{"formula": "amorphous InGaZnO4 with a low mass density of 4.75 g cm⁻³", "case": "In atom (bonded to 5 O at 2.08 to 2.18 Å), defect-free, quenched sample 5", "xc": "HSE06 on r2SCAN geometries", "remark": "such values missed their lab check, which had only other elements; a learned potential made the glass", "quadrupole coupling C_Q of ¹¹⁵In [MHz]": -221}
{"formula": "hydrolysis of the Si–Ge bond in the SiGe cluster model SiH3-GeH3 by H2O in aqueous solution", "case": "3 further explicit waters, in pure water, direct path with no adduct", "xc": "r2SCAN-D4/SMD//B3LYP-D4", "remark": "this method missed its lab check; the change with temperature is unreliable; ωB97M-V's barriers for Ge and SiGe are far above those from measured etch rates", "log10 of the Eyring rate per bond in s⁻¹ (80 °C, in pure water)": -2.6, "log10 of the Eyring rate per bond in s⁻¹ (160 °C, in pure water)": -1.1}
{"formula": "N_i at the Σ3 (111)[1-10] STGB in CsCl-type IrAl", "case": "one solute atom per 0.62 nm²", "xc": "GGA-PBEsol", "remark": "not checked against measurements", "segregation energy from an interstitial site in bulk IrAl (negative if bound) (most stable site) [eV]": -2.35}
{"formula": "aqueous cleavage of the Si-O bond of SiF3-OAs(OH)2 (a cluster model of arsenic-doped oxide) by acid hydrolysis with H3O⁺", "case": "3 further explicit waters, etchant at 1 mol/L, associative path", "xc": "LC-ωPBE-D3(BJ)/SMD//B3LYP-D4", "remark": "this method missed its lab check; probably too high, as the hydronium must stay beside the bond", "Gibbs energy barrier at 25 °C (largest rise from the reactants or any minimum reached first) [kJ/mol]": 56.6, "log10 of the Eyring rate per bond in s⁻¹ (25 °C, 1 mol/L of etchant)": 2.9}
{"formula": "alpha-AlF3", "sg": "R-3c", "case": "Ni on Al's site", "xc": "DD-RSH-CAM", "remark": "a further charge may be stable; this method missed its lab check", "highest stable charge [e]": 1, "lowest stable charge [e]": -1}
{"formula": "wurtzite OZn", "sg": "P63mc", "case": "Vac(Zn)-H(i) pair, in its lowest form at each charge", "xc": "DD-r2SCAN", "remark": "not checked against measurements", "transition level above valence band (+1/0) [eV]": 0.72, "pressure coefficient of the transition level's height above the valence band (+1/0) [meV/GPa]": -25, "pressure coefficient of the transition level's depth below the conduction band (+1/0) [meV/GPa]": 41}
{"formula": "CO* on Si-terminated tetragonal MoSi2(112) with O* preadsorbed at 12.1 nm⁻²", "case": "1.24 nm² cell", "xc": "RPBE//rev-vdW-DF2", "remark": "the same calculation in rev-vdW-DF2 missed its lab check on clean surfaces; the surface itself rearranges; the layer has a lower arrangement that the search missed; may include a further rebuilding of the surface", "adsorption energy (negative if bound) [eV]": -0.35, "change in adsorption energy from the clean surface (positive if weaker) [eV]": -0.04}
{"formula": "clean Cu(111)", "case": "reaction [C5H4N]* + Hf(MeCp)2Me(OMe) → Me* + [C5H4N]Hf(MeCp)2(OMe)* (Hf(MeCp)2Me(OMe) = methoxo(methyl)bis(methylcyclopentadienyl)hafnium) at a full inhibitor layer of pyridine (bound by pyridine → C5H4N* + ½ H2; 4.7 per nm²), 1.48 nm² cell, gas at 10 Pa", "xc": "transition-state theory on rev-vdW-DF2//r2SCAN+rVV10", "remark": "not checked against measurements; from a constrained structure, not a true saddle; with estimated vibrations", "Arrhenius activation energy of the reaction from the adsorbed state (250 °C) [eV]": 5.74, "log10 of the rate constant of the reaction from the adsorbed state in s⁻¹ (250 °C)": -43.7, "log10 of the reaction probability per collision (250 °C)": -57.7}
{"formula": "free pair of neutral tungsten and rhenium atoms", "case": "lowest electronic state found, relative to the separate atoms", "xc": "scalar-relativistic Hartree-Fock", "remark": "not checked against measurements", "interaction energy (0.45 Å apart) [eV]": 7335.1, "interaction energy (0.5 Å apart) [eV]": 5152.4, "interaction energy (0.6 Å apart) [eV]": 2600.0, "interaction energy (0.7 Å apart) [eV]": 1404.5, "interaction energy (0.8 Å apart) [eV]": 794.9, "interaction energy (0.9 Å apart) [eV]": 462.4}
{"formula": "SiCl2F2* ⟶ SiClF2* + Cl* at the Si-terminated (011) facet of PtSi (lattice constants b < a < c)", "xc": "harmonic transition-state theory on RPBE//rev-vdW-DF2", "remark": "the reactant is unbound in this method, so this means little", "log10 of the forward rate constant in s⁻¹ (200 °C)": 4.9, "log10 of the forward rate constant in s⁻¹ (300 °C)": 6.2, "log10 of the forward rate constant in s⁻¹ (400 °C)": 7.1}
{"formula": "3R-MoS2", "case": "Mg(Mo) center", "xc": "HSE", "distance from the Mg atom to its nearest neighbour, S (charge -3) [Å]": 2.47, "displacement of the Mg atom from the lattice site (charge -3) [Å]": 0.01}
{"formula": "diamond cubic Si", "sg": "Fd-3m", "case": "Os(i) center, charge +1, spin 1/2, about D2d symmetry, nucleus: Si with 4 Si at 2.35 to 2.36 Å, 4.5 Å from the atom with the most spin, mean of 8 alike", "xc": "r2SCAN on HSE06 geometries", "remark": "sensitive to the k-mesh; the isotropic part lacks core polarization", "isotropic ²⁹Si hyperfine coupling a [MHz]": -5.19, "axial ²⁹Si hyperfine coupling b (A∥ = a + 2b) [MHz]": -0.42}
{"formula": "gaseous MoO2(NH2)", "case": "name: amidodioxomolybdenum", "xc": "ωB97M-V//ωB97X-D3(BJ)", "change in the cation's energy on relaxing from the neutral's geometry [eV]": -0.32, "change in the anion's energy on relaxing from the neutral's geometry [eV]": -0.15}
{"formula": "methylated amorphous SiO2 with 2.8 Si-CH3/nm² and 1.4 OH/nm² (model of SiOCH)", "case": "reaction O-H* + Ru(C6H6)(chd) → O-Ru(chd)(C6H6·H)* (Ru(C6H6)(chd) = (benzene)(1,3-cyclohexadiene)ruthenium), 1.45 nm² cell", "xc": "r2SCAN+rVV10", "remark": "not checked against measurements; one patch of a glass that a learned potential made; the slab may have a lower form", "reaction energy (from the separated reactants to the adsorbed products) [eV]": -0.03}
{"formula": "atomic Al adsorbed on the Ca-terminated (311) surface of Al2Ca (Strukturbericht C15)", "case": "ideal cut, lowest-energy termination", "xc": "GGA-PBEsol", "remark": "not checked against measurements; this ideal face wouldn't be stable in equilibrium", "effective formation energy (against the bulk, stoichiometric crystal at 300 °C) [eV]": 0.15}
{"formula": "Te_Se defect in a free-standing 1T-ZrSe2 monolayer", "xc": "dielectric-dependent range-separated hybrid r2SCAN", "remark": "a charge is only barely stable", "most stable charge with Fermi level in mid gap [e]": 0.00, "highest stable charge [e]": 2, "lowest stable charge [e]": 0.00}
{"formula": "dissociation of adsorbed C2H4 into adsorbed CH2CH and H on CH-precovered Ru(0001) (9.8 CH per nm²)", "case": "1.02 nm² cell", "xc": "r2SCAN+rVV10//rev-vdW-DF2", "remark": "not checked against measurements", "reaction energy (each species adsorbed separately) [eV]": -0.27}
{"formula": "gas-phase ion-pair formation e⁻ + IO → O⁻ + I⁺ + e⁻", "xc": "PBE0-D3(BJ)//ωB97X-D3(BJ)", "remark": "not checked against measurements", "thermochemical threshold energy at 0 K [eV]": 11.29}
{"formula": "gaseous BH2(SMe)", "case": "name: (methanethiolato)borane", "xc": "ωB97M-V//ωB97X-D3(BJ)", "remark": "not checked against measurements", "vertical ionization energy [eV]": 10.13, "adiabatic ionization energy [eV]": 9.68}
{"formula": "chlorine substituting for oxygen in amorphous indium zinc oxide with In:Zn = 1:3", "case": "mean over sites", "xc": "HISS", "remark": "a learned potential made the glass; not checked against measurements; some sites trap no further electrons; some of its traps are shallow in r2SCAN, and may ionise in a larger cell", "transition level below conduction band (+1/-1) [eV]": -1.09}
{"formula": "the gas-phase reaction Mo(NtBu)2(OiPr)2 → Mo(NtBu)2H(OiPr) + Me2CO", "xc": "transition-state theory on r2SCAN-D4//PBE0-D3(BJ)", "remark": "not checked against measurements; the saddle lies below the separated products", "log10 of the high-pressure rate constant in s⁻¹ (200 °C)": -2.8, "log10 of the high-pressure rate constant in s⁻¹ (300 °C)": 0.1, "log10 of the high-pressure rate constant in s⁻¹ (400 °C)": 2.2}
{"formula": "gaseous tris(methylcyclopentadienyl)yttrium (Y(MeCp)3)", "case": "Y atom (bonded to 15 C), isolated molecule", "xc": "HSE06 ΔSCF on r2SCAN+rVV10 geometries", "remark": "its lab check passed, but lacked some of these elements; its calibration, in a metal, may not carry over; less sure for a transition metal in a compound", "core-level Y 3d5/2 binding energy (from the vacuum level, calibrated to one measured line) [eV]": 162.37}
{"formula": "the gas-phase reaction BCl2(NHiPr) → BCl2 + NHiPr", "xc": "a collision-limit estimate on CCSD(T)//PBE0-D3(BJ)", "remark": "not checked against measurements", "log10 of an upper bound on the high-pressure rate constant in s⁻¹ (200 °C)": -40.4, "log10 of an upper bound on the high-pressure rate constant in s⁻¹ (300 °C)": -29.8, "log10 of an upper bound on the high-pressure rate constant in s⁻¹ (400 °C)": -22.4}
{"formula": "clean Ta(110)", "case": "Cl atom (bonded to 3 Ta of the surface; Cl-surface Ta 2.52 to 2.63 Å; one of 2 alike) of reacted AlCl3 (split into Al (on Ta) and 3 × Cl (on Ta)), coverage 0.81 per nm²", "xc": "PBEsol ΔSCF on r2SCAN+rVV10 geometries", "remark": "its lab check passed, but had no case like this; other products may be lower", "core-level Cl 2p3/2 binding energy (from the Fermi level, calibrated to one measured line) [eV]": 199.58}
{"formula": "amorphous In-Ga-Zn-O (In:Ga:Zn = 1:1:4)", "case": "O atom (bonded to 1 Ga and 3 Zn; 2.96 Å from the defect) at an O vacancy (charge 0; the missing O was bonded to 1 In, 1 Ga and 1 Zn; nearest metals In at 1.9 Å, Zn at 2.0 Å, Ga at 2.0 Å, Zn at 3.2 Å and Zn at 3.3 Å)", "xc": "LAK on r2SCAN geometries", "remark": "such values missed their lab check; a learned potential made the glass; it may ionize in a larger cell", "quadrupole coupling C_Q of ¹⁷O [MHz]": 1.69}
{"formula": "gas-phase reaction Cu(NEt2) → CuH + EtN=CHMe", "xc": "PBE0-D3(BJ)", "magnitude of the transition state's imaginary frequency [cm-1]": 975, "C-H distance in the transition state (breaking bond) [Å]": 1.505, "Cu-N distance in the transition state (breaking bond) [Å]": 1.970, "Cu-H distance in the transition state (forming bond) [Å]": 1.631}
{"formula": "Cr adatom on freestanding 1H-MoS2 (monolayer) with a triple S-column vacancy around one ring", "xc": "r2SCAN+rVV10", "remark": "this method missed its lab check", "binding energy (at its deepest site, against the free atom, positive if bound) [eV]": 3.37, "energy relative to the free atom (at the transition state for passing through) [eV]": -1.97, "energy relative to bulk Cr (at its deepest site) [eV]": 0.38, "energy relative to bulk Cr (at the transition state for passing through) [eV]": 1.78, "energy relative to an adatom on the pristine sheet (at its deepest site) [eV]": -2.00, "energy relative to an adatom on the pristine sheet (at the transition state for passing through) [eV]": -0.60}
{"formula": "gas-phase dissociation Ru(C2Me2)(CO)3 → Ru(CO)3 + MeC≡CMe", "case": "C2Me2: 2-butyne", "xc": "B2GP-PLYP-D3(BJ)//ωB97X-D3(BJ)", "remark": "not checked against measurements", "bond dissociation energy at 0 K [eV]": 2.02}
{"formula": "a-Ta2O5 (4.7 OH/nm²)", "case": "tetrakis(dimethylamido)hafnium adsorbed, 1.27 nm² cell", "xc": "optB88-vdW//r2SCAN+rVV10", "remark": "not checked against measurements; one patch of a glass that a learned potential made; the slab has a lower form", "molecular adsorption energy (negative if bound) [eV]": -2.18}
{"formula": "T-phase (P42/nmc) Hf0.5Zr0.5O2 (001) film with 3 layers of metal ions and vacuum on both sides", "case": "indexed on a 3.6 × 3.6 × 5.2 Å cell, Hf and Zr in alternate planes, bare", "xc": "r2SCAN+rVV10", "remark": "not checked against measurements", "mean bond length of O bound to 2 cations (at the surface) [Å]": 2.02, "mean Bader charge of O bound to 2 cations (at the surface) [e]": -1.27, "mean bond length of O bound to 4 cations (at the surface) [Å]": 2.25, "mean Bader charge of O bound to 4 cations (at the surface) [e]": -1.33, "mean bond length of O bound to 3 cations (at the surface) [Å]": 2.16, "mean Bader charge of O bound to 3 cations (at the surface) [e]": -1.33}
{"formula": "Al on N's site in a stack of monoclinic HfO2(001) between TiN(111) electrodes", "case": "in the electrode's outer plane at interface 1, at a site bonded to 6 Ti, 6.3×10¹³ per cm²", "xc": "r²SCAN", "remark": "one site in one model; the defect moves or rebonds away from this site; not checked against measurements", "formation energy at the electrode's Fermi level (against fcc Al and N2 molecules) [eV]": 6.02}
{"formula": "the aqueous reaction SiF2(SiH3)2 + H2O → SiF2(OH)(SiH3) + SiH4", "case": "undissociated molecules at 1 mol/L in pure water, no explicit solvent", "xc": "ωB97M-V/SMD//B3LYP-D4", "remark": "checked against only a few measurements", "Gibbs energy of reaction at 25 °C [kJ/mol]": -133.8, "electronic energy of reaction [kJ/mol]": -118.2}